orthorhombic NaNiTiF7 (space group Imma), element: Na by r2SCAN => theoretical bandgap after full sodium extraction 0.66 eV
monoclinic NaMnB2O5 (space group C2/c), element: Na by r²SCAN+U => theoretical bandgap after full sodium extraction 2.26 eV